Computed values

With DFT-r2SCAN, we obtain for a self-trapped electron in SrAl$_{2}$Sb$_{2}$O$_{7}$ (space group R32, no. 155) a trapping energy of 0.32 eV, an energy level below the conduction band minimum of 1.14 eV and a lattice distortion energy of 0.82 eV.

Calculations on the sulfur self-interstitial in zincblende zinc sulfide (space group F$\bar{4}$3m, no. 216) with r²SCAN with HSE06 band edges yield an unpaired-electron count n$_{unp}$ at a net charge of +1 of 1, an unpaired-electron count n$_{unp}$ at a net charge of 0 of 0.00 and an unpaired-electron count n$_{unp}$ at a net charge of -2 of 0.00.